DFT results

formula; case; method; remark; Ti 2p3/2 core-level binding energy (CLBE, Fermi-level reference, aligned to one measured peak) [eV]
bare TiSi2 (001) substrate (C54 phase); "surface Ti atom (bonded to 8 Si, and to N of the adsorbate; 0.1 Å below the adsorbate-free surface's top heavy atom) beside adsorbed atomic N, coverage 0.64 per nm²"; PBEsol ΔSCF on r2SCAN+rVV10 geometries; "its lab check passed, but had no case like this; the thin slab distorts; the surface is metastable, as it has a lower form; its calibration, in a metal, may not carry over"; 453.86
clean TiN(100); "surface Ti atom (bonded to 5 N, and to O of the adsorbate; 0.3 Å above the adsorbate-free surface's top heavy atom; one of 4 alike) beside intact adsorbed RuO4, coverage 0.86 per nm²"; RPBE ΔSCF on r2SCAN+rVV10 geometries; "its lab check passed, but had no case like this; partly dissociated, with a bond stretched by over 18%; its calibration, in a metal, may not carry over"; 455.19